gas-phase dissociation AlEtCl2 → AlCl2 + C2H5 | CCSD(T)//ωB97X-D3(BJ) (remark: not checked against measurements) | ΔE_diss(0 K) 3.36 eV
gas-phase dissociation LaEtCl2 → LaCl2 + C2H5 | PBE0-D3(BJ)//ωB97X-D3(BJ) (remark: not checked against measurements) | ΔE_diss(0 K) 2.64 eV
the gas-phase dissociation IrHF3 → IrF3 + H | CCSD(T)//ωB97X-D3(BJ) (remark: not checked against measurements) | ΔE_diss(0 K) 2.49 eV
cleavage of the MoCl–O bond in gas-phase MoOCl | r2SCAN-D4//ωB97X-D3(BJ) (remark: not checked against measurements) | ΔE_diss(0 K) 6.29 eV
reaction BBr2(SH)(g) → BBr2(g) + SH(g) | CCSD(T)//ωB97X-D3(BJ) (remark: not checked against measurements) | ΔE_diss(0 K) 4.42 eV
the gas-phase dissociation WF(NH2) → WF + NH2 | CCSD(T)//ωB97X-D3(BJ) (remark: not checked against measurements; a ground state's spin is unsure) | ΔE_diss(0 K) 4.44 eV
reaction Pt(C2H4)(CO)3(g) → Pt(C2H4)(CO)2(g) + CO(g) | PBE0-D3(BJ)//ωB97X-D3(BJ) (remark: not checked against measurements) | ΔE_diss(0 K) 0.28 eV
the gas-phase dissociation PO2I → POI + O | CCSD(T)//ωB97X-D3(BJ) (remark: not checked against measurements) | ΔE_diss(0 K) 4.99 eV
gas-phase dissociation MoCl3(OtBu) → MoCl2(OtBu) + Cl | B2GP-PLYP-D3(BJ)//ωB97X-D3(BJ) (remark: not checked against measurements) | ΔE_diss(0 K) 3.50 eV
cleavage of the HfO–I bond in gas-phase HfOI | ωB97M-V//ωB97X-D3(BJ) (remark: not checked against measurements) | ΔE_diss(0 K) 2.61 eV
dissociation of an isolated Ag(allyl) molecule into atomic silver and an allyl radical | ωB97M-V//ωB97X-D3(BJ) (remark: not checked against measurements) | ΔE_diss(0 K) 1.25 eV
gas-phase dissociation Sb(NMe2)3 → Sb(NMe2)2 + NMe2 | r2SCAN-D4//ωB97X-D3(BJ) (remark: not checked against measurements) | ΔE_diss(0 K) 2.07 eV